We ran r²SCAN+rVV10 on BSe3W (space group P3m1, no. 156) and found that its density ρ is 7.57 g/cm3, its decomposition energy (negative if stable) is 17 meV/atom and its crystal binding energy relative to isolated atoms is 5.01 eV per atom.
We ran AMSET without the carriers' screening of phonons (r²SCAN's bands fitted to HSE06's, with spin-orbit coupling) on Cu3S2Se2Ta (space group Cmm2, no. 35) (temperature: 600, bands: hse06, carriers: holes, doping: 19) and found that its μh (AMSET, 600 K) is 109 cm²/(V s), its AMSET hole mobility along the second-best axis at 600 K is 102 cm²/(V s), its relative contribution of polar optical phonons to hole scattering in the pure crystal at 600 K is 89 %, its Fröhlich scattering rate for holes in the pristine material at 600 K is 16.4 per ps, its hole mobility at p = 10¹⁹ cm⁻³ and 600 K (AMSET) is 37 cm²/(V s) and its AMSET-predicted p-type electrical conductivity at a carrier density of 10¹⁹ cm⁻³ and T = 600 K is 60 S/cm.
When Ba2NbO6Tl (space group R-3m, no. 166) is calculated with G0W0 with spin-orbit coupling, the calculated VBM–CBM gap is 4.20 eV.
When Be2N3P (space group Cmc21, no. 36) is calculated with HSE06, the mean atomic volume is 7.8 Å3/atom.
When Nb2O6Pb (space group Pbcn, no. 60) is calculated with PBEsol, harmonic, the lowest Γ-point optical phonon frequency (PBEsol, negative if imaginary) is 43 cm^-1, the ω_max(Γ) (PBEsol, no NAC) is 843 cm^-1, the PBEsol-calculated frequency of the lowest-lying cell-doubling phonon (negative for an unstable mode) is 25 cm^-1, the PBEsol frequency of the most unstable phonon mode (negative, or 0 if no mode is unstable) is 0 cm^-1, the PBEsol highest phonon frequency ω_max is 853 cm^-1 and the mean vibrational frequency calculated with the PBEsol functional is 333 cm^-1.
We ran r²SCAN, harmonic on Mn5N5Ni (space group P4/nmm, no. 129) and found that its ω_max (r2SCAN) is 636 cm^-1, its r2SCAN frequency of the softest cell-doubling mode (imaginary shown as negative) is 25 cm^-1, its upper-to-lower edge frequency ratio of the lowest phonon band gap (r2SCAN, 1 if no gap) is 1.02 and its r2SCAN harmonic volumetric specific heat at 298 K is 3.54 MJ/(m³·K).
When N2Zr3 (space group R-3m, no. 166) (spin-orbit: if heavy) is calculated with r2SCAN, the electrical resistivity due to phonon scattering at 300 K in the direction of highest conductivity (r²SCAN plus any spin-orbit coupling correction) is 39.41 uOhm cm, the ρ_max/ρ_min over directions (r2SCAN, SOC-corrected where applicable) is 1.96, the phonon contribution to the resistivity at 77 K from Ziman's formula with the r2SCAN functional and any spin-orbit coupling (SOC) correction is 6.17 uOhm cm, the phonon-limited TCR at 300 K (r2SCAN, including any SOC correction) is 0.412 % per K, the Drude relaxation time at 300 K (r2SCAN, with any spin-orbit correction) is 10.2 fs and the unscreened plasma frequency (r2SCAN, spin-orbit corrected where applicable) is 2.86 eV.
We ran HSE06 on Cd3Na2O10Si3 (space group C2/c, no. 15) and found that its assured DOS mass md* for electrons from HSE06 is 0.42 m_0.